{"compound": "A15 AuV3", "system": "+1.2% biaxial strain in the (001) plane", "method": "r2SCAN", "remark": "doubtful: the average over energy may be far from the value at the Fermi level itself, and can even change the other way", "density of states within about 0.2 eV of the Fermi energy [states/eV per atom]": 1.642}
{"compound": "La2AgIn3", "space_group": "P3m1", "method": "PBEsol", "density of states within about 0.2 eV of the Fermi energy [states/eV per atom]": 0.269, "VRH shear modulus G [GPa]": 36.09, "Young's modulus (Voigt–Reuss–Hill average) [GPa]": 90.47, "elastic stiffness constant C11 [GPa]": 117.4, "elastic stiffness constant C12 [GPa]": 54.09, "elastic stiffness constant C13 [GPa]": 37.85}
{"compound": "Ti6IrPd", "space_group": "I4/mmm", "method": "PBEsol", "density of states within about 0.2 eV of the Fermi energy [states/eV per atom]": 1.148, "VRH shear modulus G [GPa]": 66.89, "Young's modulus (Voigt–Reuss–Hill average) [GPa]": 175.4, "elastic stiffness constant C11 [GPa]": 247.9, "elastic stiffness constant C12 [GPa]": 102.8, "elastic stiffness constant C13 [GPa]": 124.7}
{"compound": "Mo3W5", "space_group": "P4/mmm", "method": "HSEsol+SOC", "density of states within about 0.2 eV of the Fermi energy [states/eV per atom]": 0.353}
{"compound": "Pd5Ru", "space_group": "P-62m", "method": "r2SCAN", "remark": "doubtful: two programs disagree under PBEsol", "density of states within about 0.2 eV of the Fermi energy [states/eV per atom]": 1.841}
{"compound": "1T-VS2", "space_group": "P-3m1", "system": "-1.2% uniaxial strain along [11-20]", "method": "r2SCAN+D3(BJ)", "density of states within about 0.2 eV of the Fermi energy [states/eV per atom]": 0.341, "average Fermi velocity [10⁵ m/s]": 1.800, "degree of spin polarisation around E_F [%]": 52.42, "max. atomic spin moment m_s [μB]": 1.055, "strain energy per atom [meV/atom]": 1.126, "stress along the uniaxial loading direction (positive for tension) [GPa]": -1.588}
{"compound": "Co2AlSi2", "space_group": "P-3m1", "method": "r2SCAN", "density of states within about 0.2 eV of the Fermi energy [states/eV per atom]": 0.284}
{"compound": "Ca4AlAs", "space_group": "P4/mmm", "method": "PBEsol", "density of states within about 0.2 eV of the Fermi energy [states/eV per atom]": 0.552, "VRH shear modulus G [GPa]": 17.39, "Young's modulus (Voigt–Reuss–Hill average) [GPa]": 44.39, "elastic stiffness constant C11 [GPa]": 50.90, "elastic stiffness constant C12 [GPa]": 32.81, "elastic stiffness constant C13 [GPa]": 15.23}
{"compound": "Al2PtV", "space_group": "P4/mmm", "method": "WC", "density of states within about 0.2 eV of the Fermi energy [states/eV per atom]": 0.658, "average Fermi velocity [10⁵ m/s]": 3.406}
{"compound": "Al2Fe7", "space_group": "P-3m1", "system": "at 9 GPa", "method": "PBEsol", "density of states within about 0.2 eV of the Fermi energy [states/eV per atom]": 0.943, "degree of spin polarisation around E_F [%]": -5.05, "max. atomic spin moment m_s [μB]": 2.215}
{"compound": "YbNi4Au", "space_group": "F-43m", "method": "BEEF-vdW", "remark": "4f moments left out", "density of states within about 0.2 eV of the Fermi energy [states/eV per atom]": 1.235, "degree of spin polarisation around E_F [%]": -25.27, "max. atomic spin moment m_s [μB]": 0.379}
{"compound": "Al2CoTi", "space_group": "P4/mmm", "method": "r2SCAN", "density of states within about 0.2 eV of the Fermi energy [states/eV per atom]": 0.685, "average Fermi velocity [10⁵ m/s]": 3.346, "orientationally averaged unscreened plasma frequency [eV]": 4.559, "basal-plane Drude plasma energy ħω_p [eV]": 4.487, "ħω_p,c [eV]": 4.700, "ρ_0λ averaged over transport directions [10⁻¹⁶ Ω m²]": 10.24}
{"compound": "Au2RhBa", "space_group": "R-3m", "system": "on the lattice of BaRhCu2", "method": "PBEsol", "density of states within about 0.2 eV of the Fermi energy [states/eV per atom]": 0.687, "average Fermi velocity [10⁵ m/s]": 3.904, "orientationally averaged unscreened plasma frequency [eV]": 4.067, "basal-plane Drude plasma energy ħω_p [eV]": 4.575, "ħω_p,c [eV]": 2.787, "ρ_0λ averaged over transport directions [10⁻¹⁶ Ω m²]": 13.30}
{"compound": "Al3CuNiRh", "space_group": "Amm2", "method": "PBEsol", "density of states within about 0.2 eV of the Fermi energy [states/eV per atom]": 0.362, "VRH shear modulus G [GPa]": 57.30, "Young's modulus (Voigt–Reuss–Hill average) [GPa]": 152.6, "orientationally averaged unscreened plasma frequency [eV]": 5.604, "ρ_0λ averaged over transport directions [10⁻¹⁶ Ω m²]": 10.93, "isotropic Poisson ratio (VRH)": 0.332}
{"compound": "Al2Rh3Ba", "space_group": "P6/mmm", "method": "r2SCAN", "density of states within about 0.2 eV of the Fermi energy [states/eV per atom]": 0.360, "orientationally averaged unscreened plasma frequency [eV]": 5.214, "basal-plane Drude plasma energy ħω_p [eV]": 3.544, "ħω_p,c [eV]": 7.511, "ρ_0λ averaged over transport directions [10⁻¹⁶ Ω m²]": 13.67, "bulk resistivity × MFP, basal plane [10⁻¹⁶ Ω m²]": 24.29}
{"compound": "ZrTe2", "space_group": "P63mc", "system": "on the lattice of TiTe2", "method": "LDA", "density of states within about 0.2 eV of the Fermi energy [states/eV per atom]": 0.448}
{"compound": "InSi5", "space_group": "P4/mmm", "system": "on the lattice of InAl5", "method": "LAK", "density of states within about 0.2 eV of the Fermi energy [states/eV per atom]": 0.428}
{"compound": "alpha′-InAg3", "space_group": "Pm-3m", "system": "+3.38% shear strain between [001] and [110]", "method": "r2SCAN+SOC", "density of states within about 0.2 eV of the Fermi energy [states/eV per atom]": 0.289, "average Fermi velocity [10⁵ m/s]": 12.54, "τ [GPa]": 0.850}
{"compound": "GaZnTiLi", "space_group": "Pmmm", "system": "on the lattice of MgTiZnGa", "method": "PBEsol", "density of states within about 0.2 eV of the Fermi energy [states/eV per atom]": 0.626, "average Fermi velocity [10⁵ m/s]": 3.516, "orientationally averaged unscreened plasma frequency [eV]": 3.954, "ρ_0λ averaged over transport directions [10⁻¹⁶ Ω m²]": 13.50}
{"compound": "NiAgP", "space_group": "F-43m", "method": "LDA", "density of states within about 0.2 eV of the Fermi energy [states/eV per atom]": 0.667, "average Fermi velocity [10⁵ m/s]": 5.815}
{"compound": "SrCaPt2Mg", "space_group": "Imm2", "method": "r2SCAN", "density of states within about 0.2 eV of the Fermi energy [states/eV per atom]": 0.402}
{"compound": "GaZnMg4", "space_group": "P4/mmm", "method": "TM", "remark": "doubtful", "density of states within about 0.2 eV of the Fermi energy [states/eV per atom]": 0.323}
{"compound": "PtAu", "space_group": "P63/mmc", "method": "LDA", "density of states within about 0.2 eV of the Fermi energy [states/eV per atom]": 0.581, "average Fermi velocity [10⁵ m/s]": 6.326, "total energy with respect to the CuPt structure type [meV/atom]": 18.02}
{"compound": "RhPdCaP2", "space_group": "I-4m2", "method": "HSE06", "density of states within about 0.2 eV of the Fermi energy [states/eV per atom]": 0.322}